HfMoNa2O6 (R3), +1.5% uniaxial strain along [1-100]
functional: PBEsol
remark: doubtful
hole conductivity effective mass (directional harmonic mean): 1.969 m0

paraelectric lithium metaniobate
functional: RPBE
hole conductivity effective mass (directional harmonic mean): 1.938 m0

WMoSe4 (P-6m2), -1% biaxial strain in the (0001) plane
functional: LDA
hole conductivity effective mass (directional harmonic mean): 0.922 m0

LiSbTe2 (Fd-3m)
functional: SCAN
hole conductivity effective mass (directional harmonic mean): 0.406 m0